First-principles data

compound & case & functional & remark & result \\
\hline
α-cristobalite SiO2(101) surface with a single-silanol density of 4.9 nm⁻² & reaction O-Co(EtCp)* + H2O → O-Co(OH)* + EtCpH (co-reactant's ligand exchange; following O-H* + Co(EtCp)2 → O-Co(EtCp)* + EtCpH; the grafted Co is bonded to one O and one OH of the surface), surface cell area 1.63 nm² & r2SCAN+rVV10 & not checked against measurements & reaction energy from separated reactants to separated products 0.76 eV; energy of reaction from isolated reactants to adsorbed products, before any product desorbs -0.45 eV; ΔE_des of the gaseous product 1.21 eV \\
(0001) surface of GaN with three quarters of the topmost gallium atoms capped by OH and the remainder by H2O & etch step *Ga + *OH + HBr(g) → *Ga-Br + H2O(g) (HBr turning OH into H2O), surface unit cell of 1.05 nm² & rev-vdW-DF2//r2SCAN+rVV10 & not checked against measurements; other bonds change too; the polar slab has an unscreened field; the surface is metastable, as it has a lower form & reaction energy from the separated reactants to the separated products -0.43 eV; energy of reaction from the isolated reactants to the adsorbed products, without desorption -0.52 eV \\
InN(0001) with H background coverage around the reaction site & reaction C2H5* + H* → C2H6(g) (recombinative desorption) at two neighbouring top atoms (In-C2H5 and In-H), 75% H coverage of the top-layer atoms, lateral cell area 1.30 nm² & HSE06-D3(BJ)//r2SCAN+rVV10 & not checked against measurements; its electronic state is in doubt & ΔE to the non-interacting products (reaction energy) 0.72 eV; ΔEr to the adsorbed product state, prior to desorption 0.22 eV; ΔE_des of the gaseous product 0.50 eV \\
CaMgSi2O6 glass & reaction Ca-O + NH3 → Ca-NH2 + H-O of one molecule with one Ca-O bond, mean from a sample of 3 typical bonds & r2SCAN on r2SCAN+rVV10 geometries & the same calculation in r2SCAN+rVV10 missed its lab check on reaction energies; a learned potential made the glass; the search is unsure in glasses with a metal; many such bonds gave no path; at some sites the attacked bond doesn't fully break; at some sites it includes a lasting rearrangement of the glass & ΔrE relative to the infinitely separated molecule and glass, negative if exoergic 1.84 eV \\
the reaction iPr-amd* → CH3CH(CH3)NC(CH3)NC(CH3)CH3* + H* on Al-terminated NiAl(100) & iPr-amd: N,N'-diisopropylacetamidinate & r2SCAN+rVV10//rev-vdW-DF2 & not checked against measurements & energy of reaction with all species adsorbed separately -0.12 eV \\
loss of one H atom from adsorbed CH3CH2I to the Ir(111) surface, leaving CH3CHI* and H*, at a fluorine precoverage of 11.6 atoms per nm² & 1.03 nm² surface supercell & optB88-vdW//rev-vdW-DF2 & not checked against measurements & energy of reaction with all species adsorbed separately 0.02 eV \\
OSG network (SiCOH) of composition Si22C22O33H66 with as many CH3 groups as silicon atoms & reaction Si-O + CH3OH → Si-OCH3 + H-O of one molecule with one Si-O bond, mean from a sample of 3 typical bonds & r2SCAN+rVV10 & this method missed its lab check on reaction energies; the glass is a bond-switching model & ΔrE relative to the infinitely separated molecule and glass, negative if exoergic 0.13 eV \\
reaction HCl* → Cl* + H* on Si-terminated NiSi2(111) precovered with 10.4 Si per nm² & 1.15 nm² surface supercell & rev-vdW-DF2 & not checked against measurements & energy of reaction with all species adsorbed separately -1.61 eV \\
hydroxylated monoclinic HfO2(-111), with 2.3 terminal OH and 2.3 bridging OH per nm² & reaction O-H* + GaMe3 → O-GaMe2* + CH4 (first ligand exchange), 1.31 nm² cell & RPBE//r2SCAN+rVV10 & not checked against measurements; other bonds change too & reaction energy from separated reactants to separated products -0.57 eV; E(adsorbed products before desorption) − E(separated reactants) -0.36 eV; energy required to desorb the gaseous product -0.22 eV \\
TiSi2O6 glass & reaction Ti-O + NH3 → Ti-NH2 + H-O of one molecule with one Ti-O bond, representative scissile bond of 1.79 Å, attacked Ti center 5-fold coordinated by O, departing O 2-fold by Ti with a bond angle of 120° & PBE0-D3(BJ) on r2SCAN+rVV10 geometries & the same calculation in r2SCAN+rVV10 missed its lab check on reaction energies; a learned potential made the glass; other bonds change too; the search is unsure in glasses with a metal; the attacked bond doesn't fully break & ΔrE relative to the infinitely separated molecule and glass, negative if exoergic 0.56 eV \\
GeO2 glass & reaction Ge-O + HCl → Ge-Cl + H-O of one molecule with one Ge-O bond, representative scissile bond of 1.74 Å, attacked Ge center 4-fold coordinated by O, departing O 2-fold by Ge with a bond angle of 126° & rev-vdW-DF2 on r2SCAN+rVV10 geometries & the same calculation in r2SCAN+rVV10 missed its lab check on reaction energies; a learned potential made the glass; the attacked bond doesn't fully break & ΔrE relative to the infinitely separated molecule and glass, negative if exoergic 0.62 eV \\
decomposition of surface-bound Ti(CH2) to Ti* and CH2* on Si/Ti-terminated Ti5Si3 (0001) & - & rev-vdW-DF2 & this method puts whole depositions too far uphill; the program warned about an electronic state & energy of reaction with all species adsorbed separately -0.28 eV \\